DFT results

We ran HSE on interstitial H next to interstitial O in monoclinic HfO2 in P21/c (charge 0, spin 1/2, about C1 symmetry, nucleus: Hf with 7 O at 2.04 to 2.24 Å, 4.32 Å from the atom with the most spin) (remark: this charge is never the stable one; the isotropic part lacks core polarization) and found that its principal component of A(¹⁷⁷Hf) with the smallest absolute value is 5.51 MHz, its intermediate-magnitude principal value of the ¹⁷⁷Hf hyperfine tensor is 5.54 MHz and its largest-magnitude principal value of the ¹⁷⁷Hf hyperfine tensor is 8.84 MHz.